When one impact of a neutral 25 eV Ar atom on clean Si(100)-p(2×2) asymmetric-dimer surface after addition of 8.5 F/nm² (polar angle 0°, aim 0.1 Å from highest Si, trajectory clearing F at 1.4 Å above the top by 0.78 Å and Si at the top by 0.10 Å, T_slab = 0 K) is calculated with r2SCAN molecular dynamics (remark: one trajectory, not a mean), the kinetic energy of the atoms that stay (at the run's end, after 539 fs) is 6.64 eV, the gain in potential energy (at the run's end, after 539 fs) is 10.28 eV and the energy carried off by the damping that stands for the surrounding solid (at the run's end, after 539 fs) is 7.94 eV.

We ran r2SCAN molecular dynamics on one impact of a neutral 5 eV O atom on reconstructed adsorbate-free β-Si3N4(0001) (perpendicular impact, aimed 1.78 Å laterally from a N atom lying 0.8 Å beneath the top and 0.46 Å from a Si atom 1.9 Å beneath the top, 0 K slab) (remark: the total energy wasn't well conserved; one trajectory, not a mean) and found that its kinetic energy of the atoms that stay (at the run's end, after 241 fs) is 2.30 eV, its gain in potential energy (at the run's end, after 241 fs) is -0.97 eV and its energy carried off by the damping that stands for the surrounding solid (at the run's end, after 241 fs) is 3.97 eV.

When one impact of a neutral 25 eV Ar atom on OCH3-bearing α-cristobalite SiO2(101), 4.9 per nm² (incident along the normal, on a line that passes 2.00 Å from H 1.9 Å above the top and 1.51 Å from H 0.6 Å above the top, slab at 0 K) is calculated with r2SCAN molecular dynamics (remark: the total energy wasn't well conserved; one trajectory, not a mean), the kinetic energy of the atoms that stay (at the run's end, after 312 fs) is 4.95 eV, the gain in potential energy (at the run's end, after 312 fs) is 4.97 eV and the energy carried off by the damping that stands for the surrounding solid (at the run's end, after 312 fs) is 15.79 eV.